DFT results

Formula & Symmetry & Method & Electron effective mass [mₑ] \\
\hline
C$_{15}$H$_{11}$BrO & P-1 & r2SCAN+rVV10 & 5.10 \\
Ba2CuWO6 & C2/m & r²SCAN & 18.00 \\